First-principles data

Formula	Symmetry	Case	Theory	Remark	Result
Al2 B2 Ba1 O7	R32, no. 155	(101̄4) surface, AlO-terminated, with O beneath, from the bulk band edges	r²SCAN	-	ionization energy 6.48 eV
scheelite-type ScVO4	I41/a	Cl on O's site	HSE06	further charges may be stable	transition level above valence band (+1/0) 2.39 eV; transition level below conduction band (+1/0) 1.59 eV
Ca2 La1 Si4 Zn4	Immm, no. 71	pair of Si_Zn and Zn_Si antisite defects, charge: 0	r²SCAN	-	energy to exchange two nearby atoms 0.02 eV
B1 CaS	-	Li dopant on a Ca site (LiCa), in the growth that favours it most	r2SCAN with HSE06 band edges	further charges may be stable	formation energy with Fermi level in mid gap 0.18 eV
Bi1 O3 Sc1	Pnma, no. 62	Bi vacancy (VBi), site 4c at 0.11 0.25 0.19	r2SCAN with HSE06 band edges	The perfect crystal gains by a distortion that a defect or a carrier set off in another calculation, so it is probably unstable at 0 K, and these numbers are for the undistorted form	transition level above valence band (+1/0) 0.57 eV; transition level below conduction band (+1/0) 3.33 eV; transition level above valence band (-2/-3) 1.00 eV; transition level below conduction band (-2/-3) 2.90 eV
Au1 Ba6 Pd2	C2/m, no. 12	-	r2SCAN+rVV10	-	volume 45.3 Å³/atom
Ba1 O2 Zn1	P3₁21, no. 152	O vacancy (VO)	r2SCAN with HSE06 band edges	further charges may be stable	transition level above valence band (+2/+1) 2.01 eV; transition level below conduction band (+2/+1) 1.92 eV; transition level above valence band (+1/0) 2.37 eV; transition level below conduction band (+1/0) 1.57 eV
ordered Ga₀.₇₅Al₀.₂₅N	Cm, no. 8	O dopant on a N site (ON), site 2a at 0.44 0 0.77, in the growth that favours it most	r2SCAN with HSE06 band edges	further charges may be stable	formation energy with Fermi level at valence band top (charge +1) -1.45 eV; formation energy with Fermi level at valence band top (charge 0) 2.24 eV; formation energy with Fermi level at valence band top (charge -1) 6.72 eV
O7 Pb1 Ti3	P2₁/m, no. 11	Ti-on-Pb antisite defect (TiPb)	HSE06	further charges may be stable	transition level above valence band (+2/+1) 2.57 eV; transition level below conduction band (+2/+1) 0.75 eV
ordered Sn₀.₇₅Ge₀.₂₅Br₂	R3̄m, no. 166	-	r2SCAN+rVV10	-	layer electron affinity 4.14 eV; layer thickness between outermost nuclei 3.45 Å; layer strain when freed -0.4 %; layer spacing in the crystal 6.35 Å; shortest contact between layers 3.81 Å
Dy2 S4 Zn1	Pnma, no. 62	S vacancy (VS), site 8d at 0.17 0.52 0.25	r2SCAN with HSE06 band edges	further charges may be stable	emission width at 300 K (hole capture at charge 0) 0.57 eV
Ba3Al5	P63/mmc	(10-11) surface, ending in half a plane of Ba over Ba and Al	r²SCAN	-	outer atoms move out from slab middle (Ba) -0.33 Å
CaZn2	Imma	(011) surface, ending in Ca over Zn	r²SCAN	-	surface energy 0.70 J/m2
CaCoB	P4/nmm	-	r2SCAN+rVV10	-	layer strain when freed -0.6 %; layer spacing in the crystal 8.02 Å; shortest contact between layers 4.19 Å
Al1 B1 Ba1 F2 O3	P6̄2c, no. 190	F vacancy (VF)	r2SCAN with HSE06 band edges	further charges may be stable	transition level above valence band (+1/0) 6.02 eV; transition level below conduction band (+1/0) 2.28 eV; transition level above valence band (0/-1) 6.44 eV; transition level below conduction band (0/-1) 1.86 eV
Bi3 Sr2	Pnna, no. 52	(010) surface, SrBi-terminated, with Bi beneath and, on the other side, Bi-terminated, with Sr beneath	r2SCAN+rVV10	-	mean surface energy 0.59 J/m²; mean tensile surface stress averaged over directions 0.4 N/m
C12H8FeN10	C2/m	(20-1) surface, ending in H over H (out of NH), C, C (out of CH), H, half a plane of C, C, H (out of CH), N, N, N (out of NH), 2 C, 2 N and Fe	r2SCAN+rVV10	-	empty surface states below conduction bottom 0.27 eV; tensile surface stress averaged over directions -0.1 N/m
Sr3Ga3SbSi2O14	P321	(10-10) surface, ending in O over Sr	r²SCAN	-	filled surface states above valence top 1.34 eV; tensile surface stress averaged over directions -0.7 N/m
O5 Ta1 V1	P2₁/c, no. 14	-	r²SCAN	-	energy above hull 0.0 meV/atom; cohesive energy 6.67 eV/atom; density 4.53 g/cm³; formation energy with spin-orbit coupling -2.831 eV/atom
andalusite (Al₂SiO₅)	-	Al-on-Si antisite defect (AlSi)	r2SCAN with HSE06 band edges	-	zero phonon line (electron capture at charge 0) 4.80 eV; relaxation energy (electron capture at charge 0) 1.53 eV; mean phonon energy (electron capture at charge 0) 81 meV; lower bound on the Huang Rhys factor (electron capture at charge 0) 18.9; classical barrier to nonradiative capture (electron capture at charge 0) 1.74 eV; emission peak if radiative (electron capture at charge 0) 3.27 eV
Cu3 P1 S2 Se2	Pmn2₁, no. 31	Se vacancy (VSe), site 2a at 0 0.14 0.61, in the growth that favours it most	r2SCAN with HSE06 band edges	further charges may be stable	formation energy with Fermi level in mid gap 0.92 eV
GdRh2	Fd-3m	(311) surface, ending in Gd over 3 Rh	r²SCAN	-	work function 3.63 eV
Ge	-	P–vacancy pair (VGe–PGe)	r²SCAN	-	binding energy (positive if they attract) (P_Ge(+1) + v_Ge(-1) → P_Ge–v_Ge(0)) 0.78 eV; binding energy (positive if they attract) (P_Ge(+1) + v_Ge(-2) → P_Ge–v_Ge(-1)) 0.97 eV; binding energy (positive if they attract) (P_Ge(+1) + v_Ge(-3) → P_Ge–v_Ge(-2)) 1.16 eV; binding energy (positive if they attract) (P_Ge(+1) + v_Ge(-4) → P_Ge–v_Ge(-3)) 1.28 eV
YRh5	P6/mmm	(10-11) surface, ending in half a plane of Rh over Rh and YRh2	r²SCAN	-	surface energy 1.99 J/m2
Ca6 Ga1 N5	P6₃/mcm, no. 193	C dopant on a N site (CN), site 6g at 0.7 0 0.25	r2SCAN with HSE06 band edges	-	emission width at 300 K (hole capture at charge -1) 0.42 eV
B-type AlP₃O₉	P2₁/c, no. 14	(011) surface, AlO₃-terminated, with P beneath, from the bulk band edges	r²SCAN	-	ionization energy 8.58 eV
BaWS4	P21/c	(010) surface, ending in S over S and S, from the bulk band edges	HSE06	-	ionization energy 6.79 eV
Ga1 Mg2 N4 Sb1	Pmn2₁, no. 31	Si dopant on a Sb site (SiSb), in equilibrium with the phases into which the crystal would decompose	r2SCAN with HSE06 band edges	further charges may be stable	formation energy with Fermi level in mid gap 1.75 eV
Ba2TiS4	Pnma	interstitial Ti, in the growth that favours it most	r2SCAN+rVV10 with HSE06 band edges	From another starting structure this defect rearranged the whole cell, so a lower form exists, its energies are upper limits, and its levels may be wrong	formation energy with Fermi level at valence band top (charge +4) -2.38 eV; formation energy with Fermi level at valence band top (charge +3) -1.85 eV; formation energy with Fermi level at valence band top (charge +2) -0.63 eV; formation energy with Fermi level at valence band top (charge +1) 1.43 eV; formation energy with Fermi level at valence band top (charge 0) 4.16 eV; formation energy with Fermi level at valence band top (charge -1) 6.47 eV
RuRhZnSn	F-43m	(100) surface, ending in half a plane of RuRh over ZnSn	r²SCAN	-	surface energy 2.25 J/m2
K1 O3 S2	Cc, no. 9	H interstitial (Hᵢ)	r2SCAN with HSE06 band edges	-	emission width at 300 K (hole capture at charge -1) 0.56 eV
As2 Ba1 Ni2 O8	R3̄, no. 148	(011̄2) surface, O-terminated, with Ni beneath, from the bulk band edges	r2SCAN+U	-	electron affinity 3.16 eV